Within r2SCAN meta-GGA, Rh₂MgCaSi₂ (#164) is found to have an average DOS within approximately ±0.2 eV of the Fermi level of 0.541 states/eV per atom. PbY₃C (#221) (-1.6% biaxial strain in the (110) plane) was studied in DFT-LDA, where its average DOS within approximately ±0.2 eV of the Fermi level equals 0.456 states/eV per atom. FeV2Si2 (P4/mbm) was studied in DFT-LDA, where its average DOS within approximately ±0.2 eV of the Fermi level equals 0.755 states/eV per atom, its near-EF spin polarization equals -24.46 % and its highest spin moment of any atom equals 1.257 Bohr magnetons. GaInSb₂ (#123) (+3% uniaxial strain along [110]) was studied in DFT (PBEsol), where its average DOS within approximately ±0.2 eV of the Fermi level equals 0.580 states/eV per atom and its Fermi-surface average of vF equals 8.611 10⁵ m/s. CdSc2Zr (P4/mmm) (+2.25% biaxial strain in the (001) plane, other dimensions held) was studied in HSE06 hybrid DFT, where its average DOS within approximately ±0.2 eV of the Fermi level equals 0.549 states/eV per atom and its Fermi-surface average of vF equals 3.648 10⁵ m/s. Pt₄VSi₅ (#156) (+1.6% biaxial strain in the (0001) plane) was studied in r2SCAN+SOC, where its average DOS within approximately ±0.2 eV of the Fermi level equals 0.338 states/eV per atom, its strain energy Es equals 7.927 meV per atom and its direction-averaged in-plane stress σip (positive for tension) equals 4.907 GPa. Within r2SCAN meta-GGA, Ti2SiGe (Pmmm) (+1.5% shear strain between [001] and [100]) is found to have an average DOS within approximately ±0.2 eV of the Fermi level of 0.524 states/eV per atom, a Fermi-surface average of vF of 3.888 10⁵ m/s, a strain energy Es of 0.639 meV per atom and a tangential stress of 0.890 GPa. SnIn₄Cu₃ (#99) was studied in DFT-LDA (remark: doubtful), where its average DOS within approximately ±0.2 eV of the Fermi level equals 0.350 states/eV per atom. Within HISS, ZnAlMn₂ (#123) is found to have an average DOS within approximately ±0.2 eV of the Fermi level of 0.238 states/eV per atom, a near-EF spin polarization of -13.22 % and a highest spin moment of any atom of 4.301 Bohr magnetons. Within rSCAN, AlAuLa (#187) is found to have an average DOS within approximately ±0.2 eV of the Fermi level of 0.810 states/eV per atom and a Fermi-surface average of vF of 3.531 10⁵ m/s. TiBaP₂ (#166) (on the lattice of BaHfP2) was studied in WC, where its average DOS within approximately ±0.2 eV of the Fermi level equals 0.290 states/eV per atom and its Fermi-surface average of vF equals 4.404 10⁵ m/s. Within HSE06 hybrid DFT, MgZrBi (P4/nmm) is found to have an average DOS within approximately ±0.2 eV of the Fermi level of 0.209 states/eV per atom. Within HSE12s, AlMn₂CrB₄ (#47) is found to have an average DOS within approximately ±0.2 eV of the Fermi level of 0.167 states/eV per atom, a G_VRH of 225.5 GPa, a Hill Young's modulus EH of 537.5 GPa, a νH of 0.192, a vL (polycrystal) of 9.960 km/s and a transverse sound velocity vt of the polycrystalline aggregate of 6.151 km/s. Within r2SCAN-L, W₂B₃ (#44) (-0.5% biaxial strain in the (100) plane) is found to have an average DOS within approximately ±0.2 eV of the Fermi level of 0.259 states/eV per atom. AlAuB4 (P6/mmm) (at 6 GPa) was studied in MN12-L, where its average DOS within approximately ±0.2 eV of the Fermi level equals 0.126 states/eV per atom. Ti2TaGe3 (Cmmm) was studied in r2SCAN meta-GGA, where its average DOS within approximately ±0.2 eV of the Fermi level equals 0.508 states/eV per atom.